[r²SCAN+rVV10 and r²SCAN] KSmGeSe4 [P21]: highest electromechanical coupling k² in the thickness-shear mode = 0.9 %, max. e31,f (clamped film) = 0.14 C/m2, max. energy harvesting FoM = 0.23 GPa
[r²SCAN+U and HSE06] TbNi(SO4)(OH)3 [P212121]: highest electromechanical coupling k² in the thickness-shear mode = 0.6 %, max. e31,f (clamped film) = 0.12 C/m2, max. energy harvesting FoM = 0.21 GPa
[r2SCAN] LaScO2S [P4mm]: highest electromechanical coupling k² in the thickness-shear mode = 2.4 %, max. e31,f (clamped film) = 0.36 C/m2, max. energy harvesting FoM = 1.3 GPa
[r²SCAN+U and HSE06] InCr(BF4)F2 [P1]: highest electromechanical coupling k² in the thickness-shear mode = 14.9 %, max. e31,f (clamped film) = 0.47 C/m2, max. energy harvesting FoM = 3.2 GPa